First-principles data

r²SCAN run on CuAu-type GaInAs2, under 1.5 GPa pressure (remark: without LO-TO splitting) finished: highest phonon wavenumber at q = 0 (without LO–TO splitting) = 255 cm^-1
GGA-PBE run on Cu2InAlO4 (P-3m1) finished: modulus of rigidity (Hill average) = 47.61 GPa, modulus of elasticity (Hill average) = 128.7 GPa, C11 = 197.6 GPa, C13 = 95.66 GPa, C33 = 397.4 GPa